We ran harmonic transition-state theory on r2SCAN+rVV10//rev-vdW-DF2 on the reaction SiHCl3* → SiHCl2* + Cl* on Si-terminated PtSi(011) (axes b < a < c) precovered with 6.3 Cl per nm² (lateral cell area: 1.58 nm²) (remark: the same calculation in rev-vdW-DF2 missed its lab check on clean surfaces' barriers; the layer rearranges into a higher form than its reference, and a lower one may exist; the barrier may be too high, as the path starts above the reactants' lowest state; the surface itself rearranges) and found that its log10(k_rev/s⁻¹) at 300 °C, per site at unit coverages is -1.0.
When Be_{i} diffusion in rock salt magnesium oxide (path: the lowest for long-range travel, charge +2) is calculated with HSE06 hybrid DFT (remark: not checked against measurements), the ΔP_min, lowest principal value of the transition-state elastic dipole tensor less the orientational average of the ground-state one (P > 0 for expansion) is -6.2 eV, the intermediate principal value of the saddle-point elastic dipole tensor relative to the orientation-averaged ground state (positive = expansive) is 3.9 eV and the largest principal value of the saddle-point elastic dipole tensor relative to the orientationally averaged ground-state dipole tensor (positive for lattice expansion) is 17.9 eV.
When the etch step (*Cl)(*PCl)InCl2 → the surface without it + InCl3(g) (InCl3 leaving; once the site has reacted with 3 Cl2) on clean InP(110) (A = 1.47 nm² per surface cell) is calculated with r2SCAN+rVV10 (remark: it's only for a move to another site; the saddle may be that of another motion), the Bader charge on the reacting P atom in the transition state is -0.07 e and the Bader charge on the reacting Cl atom in the transition state is -0.64 e.
When the F_{O} defect in zircon (ZrSiO4) (charge 0, spin 1/2, about Cs symmetry, nucleus: Zr with 7 O at 2.12 to 2.34 Å, with the most spin) is calculated with PBEsol on HSE06 geometries (remark: not checked against measurements; this charge is never the stable one), the e²qQ/h (⁹¹Zr) is 13.2 MHz.
We ran r2SCAN+rVV10 on a 2-atom magnesium cluster supported on bare β-Mo2N(001) (lowest total energy among the structures sampled, no cluster-surface reaction) (remark: this method missed its lab check; the slab's magnetism may be an artefact) and found that its energy gain per atom on clustering of isolated adatoms (positive if clustering is favorable) is 0.18 eV, its adatom detachment energy (one atom, final state an isolated adatom) is 0.36 eV, its formation energy per atom relative to the bulk metal is -0.22 eV and its energy released per atom on forming the adsorbed cluster from free gas-phase atoms (positive if exothermic) is 2.04 eV.
We ran PBEsol ΔSCF on r2SCAN+rVV10 geometries on an O atom (in ClMoO2; bonded to Mo, and to Ni of the surface) of reacted MoO2Cl2 (split into ClMoO2 (on Ni) and Cl (on Ni)) on pristine Ni(111) (adsorbed at an areal density of 1.20/nm²) (remark: its lab check passed, but had no case like this; other products may be lower) and found that its binding energy of the O 1s photoemission line (zero at the Fermi level, calibrated using one measured line) is 530.23 eV.
When the transition state in the aqueous cleavage of the Si-Si bond of SiH(SiH3)2-SiH3 (a cluster model of silicon) by water (1 further explicit water, in pure water, direct path with no adduct; at this point: Si-O forms, Si-Si breaks and H transfer) is calculated with B3LYP-D4/C-PCM (remark: a structure keeps a stray imaginary mode), the internuclear distance of the scissile Si–Si bond to the leaving group is 3.157 Å, the imag. freq. (abs. value) is 131 cm⁻¹, the bond-forming Si–O distance is 1.780 Å and the angle between the forming bond and the leaving-group bond is 75 °.
We ran r2SCAN ΔSCF on r2SCAN+rVV10 geometries on a C atom (bonded to 3 H and N) of intact adsorbed HNEtMe on Ir(111) slab with a p(2×2) array of O adatoms in threefold fcc positions (¼ monolayer) (adsorbed at an areal density of 0.98/nm²) (remark: its lab check passed, but had no case like this) and found that its binding energy of the C 1s photoemission line (zero at the Fermi level, calibrated using one measured line) is 285.17 eV.